## CoAgAl (P3m1)
PBEsol results
bulk modulus K: 129 GPa